Crystal & Symmetry & Case & Method & Remark & Result \\
\hline
W2Si3Ge & Amm2 & (010) surface, 9.2 Å film & PBE & - & mean distance to the nearest neighbour 2.541 Å; distance between the film's outermost nuclei 7.523 Å; shortest distance between two atoms 2.494 Å \\
hexagonal CaLiAs(10-10) surface & P-62m & 6.2 Å film & PBE & - & mean distance to the nearest neighbour 2.738 Å; distance between the film's outermost nuclei 5.072 Å; shortest distance between two atoms 2.665 Å \\
AuCuSn8 & C222 & (010) surface, 17.4 Å film & PBEsol & - & mean distance to the nearest neighbour 2.743 Å; distance between the film's outermost nuclei 14.34 Å; shortest distance between two atoms 2.674 Å \\
Pb2ZrTiO6 & Amm2 & (010) surface, 4.0 Å film & PBEsol & - & mean distance to the nearest neighbour 1.979 Å; distance between the film's outermost nuclei 3.617 Å; shortest distance between two atoms 1.772 Å \\
LaSO & Cmce & (110) surface, 5.4 Å film & PBE & - & mean distance to the nearest neighbour 2.166 Å; distance between the film's outermost nuclei 4.538 Å; shortest distance between two atoms 2.124 Å \\
SiO2 & P21 & (100) surface, 4.3 Å film & r2SCAN & - & mean distance to the nearest neighbour 1.623 Å; distance between the film's outermost nuclei 2.235 Å; shortest distance between two atoms 1.604 Å \\
rhombohedral Sb2Se2Te & R-3m & ultrathin sheet, 3 layers & PBE+D3(BJ) & - & mean distance to the nearest neighbour 2.877 Å; height between the outermost atoms 26.26 Å; mean spacing of the layers 9.561 Å \\
trigonal zinc silicon diphosphide(11-20) surface & P3m1 & 7.5 Å film & PBEsol & - & mean distance to the nearest neighbour 2.226 Å; distance between the film's outermost nuclei 6.554 Å; shortest distance between two atoms 2.131 Å \\
tetragonal titanium diantimonide(101) surface & I4/mcm & 10.8 Å film & r2SCAN & - & mean distance to the nearest neighbour 2.812 Å; distance between the film's outermost nuclei 9.596 Å; shortest distance between two atoms 2.745 Å \\
trigonal WSiC2(11-20) surface & P3m1 & 6.2 Å film & PBEsol & - & mean distance to the nearest neighbour 1.880 Å; distance between the film's outermost nuclei 4.906 Å; shortest distance between two atoms 1.797 Å \\
tetragonal LiZrSiP(100) surface & P4/nmm & 3.5 Å film & LDA & - & mean distance to the nearest neighbour 2.386 Å; distance between the film's outermost nuclei 2.463 Å; shortest distance between two atoms 2.357 Å \\
cobalt metal & - & (0001) slab, about 10 Å thick, with Cu for the outermost Co & PBEsol & - & mean distance to the nearest neighbour 2.442 Å; height between the outermost atoms 8.145 Å; distance from a replaced site to the nearest atom of the rest of the film 2.524 Å \\
tetragonal Y2Pd2Pb(100) surface & P4/mbm & 11.6 Å film & r2SCAN & - & mean distance to the nearest neighbour 2.860 Å; distance between the film's outermost nuclei 9.895 Å; shortest distance between two atoms 2.760 Å \\
NaZnSb & - & (100) film, about 11 Å thick, with Li for the outermost Na & PBEsol & - & mean distance to the nearest neighbour 2.781 Å; height between the outermost atoms 9.036 Å; distance from a replaced site to the nearest atom of the rest of the film 2.870 Å \\
orthorhombic CoPtAl2(010) surface & Pmc2_1 & 10.3 Å film & PBEsol & - & mean distance to the nearest neighbour 2.415 Å; distance between the film's outermost nuclei 9.002 Å; shortest distance between two atoms 2.347 Å \\
rhombohedral Ti2PbBiO6 & R3 & ultrathin sheet, 1 layer & rVV10 & - & mean distance to the nearest neighbour 2.032 Å; height between the outermost atoms 4.558 Å; lattice constant a 5.190 Å \\
B27 titanium monosilicide(010) surface & - & 5.5 Å film & PBE & - & mean distance to the nearest neighbour 2.450 Å; distance between the film's outermost nuclei 3.896 Å; shortest distance between two atoms 2.376 Å \\
monoclinic InSb3Se3Te3 & Pm & ultrathin sheet, 2 layers & PBE+D3(BJ) & - & mean distance to the nearest neighbour 2.849 Å; height between the outermost atoms 16.76 Å; mean spacing of the layers 9.643 Å \\
lautite (CuAsS) & Pnma & (010)-oriented surface, 5.6 Å film & PBEsol & - & mean distance to the nearest neighbour 2.198 Å; distance between the film's outermost nuclei 4.060 Å; shortest distance between two atoms 2.149 Å \\
monoclinic La2CdSnO6(001) surface & P2_1/c & 9.0 Å film & PBEsol & - & mean distance to the nearest neighbour 2.126 Å; distance between the film's outermost nuclei 7.902 Å; shortest distance between two atoms 1.986 Å \\
SnPb3Se4 & - & ultrathin sheet & PBEsol & - & mean distance to the nearest neighbour 2.770 Å; height between the outermost atoms 2.842 Å; lattice constant a 8.616 Å; lattice constant b 8.629 Å; mean distance from Sn to its 5 nearest neighbours 2.981 Å; mean distance from Pb to its 5 nearest neighbours 2.998 Å \\
Al5PAs3Sb & R3m & (11-20) surface, 6.0 Å film & LDA & - & mean distance to the nearest neighbour 2.425 Å; distance between the film's outermost nuclei 4.964 Å; shortest distance between two atoms 2.313 Å \\
TaSiAs & P4/nmm & (100) surface, 5.3 Å film & PBE & - & mean distance to the nearest neighbour 2.604 Å; distance between the film's outermost nuclei 3.528 Å; shortest distance between two atoms 2.492 Å \\
monoclinic Y2ScInN4(010) surface & Cm & 8.4 Å film & PBE & - & mean distance to the nearest neighbour 2.200 Å; distance between the film's outermost nuclei 6.837 Å; shortest distance between two atoms 2.023 Å \\
hexagonal manganese(II) telluride(11-20) surface & P6_3/mmc & 8.4 Å film & PBE & not the ground state & mean distance to the nearest neighbour 2.759 Å; distance between the film's outermost nuclei 6.950 Å; shortest distance between two atoms 2.730 Å \\
orthorhombic MnFeB2(100) surface & Pmn2_1 & 4.4 Å film & PBEsol & - & mean distance to the nearest neighbour 1.922 Å; distance between the film's outermost nuclei 2.941 Å; shortest distance between two atoms 1.761 Å \\
B8 magnesium telluride(10-10) surface & - & 7.3 Å film & PBE & - & mean distance to the nearest neighbour 2.935 Å; distance between the film's outermost nuclei 6.103 Å; shortest distance between two atoms 2.929 Å \\
Ni2SeS & P-6m2 & (11-20) surface, 3.6 Å film & PBE & - & mean distance to the nearest neighbour 2.254 Å; distance between the film's outermost nuclei 2.456 Å; shortest distance between two atoms 2.210 Å \\
tetragonal MgPbO2 & P4mm & ultrathin sheet, 1 layer & PBE+D3(BJ) & - & mean distance to the nearest neighbour 2.096 Å; height between the outermost atoms 1.572 Å; lattice constant a 3.973 Å \\
half-Heusler TaFeSb(110) surface & - & 14.7 Å film & r2SCAN & doubtful & mean distance to the nearest neighbour 2.502 Å; distance between the film's outermost nuclei 12.92 Å; shortest distance between two atoms 2.398 Å \\
rock salt aluminium nitride(110) surface & - & 15.7 Å film & r2SCAN & - & mean distance to the nearest neighbour 1.972 Å; distance between the film's outermost nuclei 14.18 Å; shortest distance between two atoms 1.914 Å \\
trigonal Si2CGe(11-20) surface & P3m1 & 3.4 Å film & PBEsol & - & mean distance to the nearest neighbour 1.927 Å; distance between the film's outermost nuclei 2.884 Å; shortest distance between two atoms 1.772 Å \\